DFT results

| compound | symmetry | method | remark | density of states within about 0.2 eV of the Fermi level [states/eV per atom] |
|---|---|---|---|---|
| Cu₃TiS₄ | P4̄3m | DFT (r2SCAN) | doubtful: the average over energy may be far from the value at the Fermi level itself, and can even change the other way | 0.997 |